An O atom (neighbours Ga at 1.97 Å (which has 3 O), In at 2.20 Å (5 O), In at 2.23 Å (4 O), In at 2.37 Å (6 O); 2.64 Å from the defect) at an O vacancy (charge +1; the missing O was bonded to 1 In, 1 Ga and 2 Zn; nearest metals Ga at 1.8 Å, Zn at 1.9 Å, In at 2.5 Å, Zn at 2.8 Å and Ga at 3.6 Å) in amorphous InGaZnO$_4$ generated with a cooling rate of 3 K/ps was studied in r2SCAN meta-GGA (remark: not checked against measurements; a learned potential made the glass; it may ionize in a larger cell; this form is never the stable one in HSE06), where its A$_{iso}$(¹⁷O) equals -91.0 MHz, its principal ¹⁷O HFCC (smallest in magnitude) equals -82.0 MHz, its principal value of A(¹⁷O) with the second-largest magnitude equals -83.0 MHz and its ¹⁷O hyperfine tensor eigenvalue of greatest magnitude equals -108 MHz.